At the HSEsol level, Pt₄In₅Hf in C2/m shows a density of states within about 0.4 eV of the Fermi level of 0.205 states/eV per atom and an energy of mixing from Hf3Pt2 and In3Pt2 in the P-3m1 structure of -61.47 meV/atom.